Calculated properties

Calculations on Mn incorporated on the Zn sublattice (Mn_{Zn}) (site 2 of 4) in magnesium cadmium zinc oxide (MgCdZn4O6) [P3m1] (doped with 6.25% manganese) with r2SCAN yield a cell length a of 3.297 Å, a c of 16.09 Å, an average distance from the impurity site to the 4 nearest atoms of 2.046 Å and a ΔV_atom/V_atom of 0.498 %.